[PBEsol] ordered Hg₀.₈Cd₀.₂Se₀.₂Te₀.₈ (space group R3m), +2.4% shear strain between [11-20] and [0001] (remark: without LO-TO splitting): highest zone-center phonon = 160 cm⁻¹
[PBEsol] CrB-type tungsten monoboride, +1% uniaxial strain along [001] (remark: without LO-TO splitting): highest zone-center phonon = 651 cm⁻¹